| Crystal | System | Method | Remark | Result |
|---|---|---|---|---|
| atomic hydrogen on the aluminum/iridium-terminated IrAl(110) surface precovered with iodine at 4.9 atoms/nm² | lateral cell area: 1.02 nm² | rev-vdW-DF2 | - | shortest bond from adsorbate H to surface Ir 1.63 Å |
| Q³ α-cristobalite SiO2(101) surface (4.9 SiOH nm⁻²) | band of the bend of OH bonded to Hf and Si (one mode per cell) at the reacting site before the step O-HfCl3* + H → O-HfCl2* + HCl (earlier: HfCl4 binds at O-H and loses Cl as HCl), A_cell = 1.6 nm² | r2SCAN+rVV10 | such values missed their lab check in r2SCAN+rVV10 | harmonic wavenumber 1136 cm-1; harmonic wavenumber with D in place of H 870 cm-1 |